When Ca3PdCu [P21/m] is calculated with r2SCAN+rVV10, the elongation of the equilibrium morphology is 1.12, the equilibrium morphology flatness is 1.083, the Wulff area ratio A_{hkl}/A_total for the dominant form is 16 %, the average surface energy of the equilibrium crystal shape is 0.81 J/m2, the formation energy at a particle size of 5 nm is -0.167 eV atom⁻¹ and the particle sphericity from the Wulff construction is 0.95. We ran r²SCAN on TiPd5Si(112) [P4/mmm] (remark: on (112), O next to Ti, H to Pd and Ti) and found that its kinetic barrier to dissociation of surface-bound H2O with the r2SCAN meta-GGA is 0.39 eV and its r2SCAN saddle-point energy for H2O dissociation is -0.547 eV.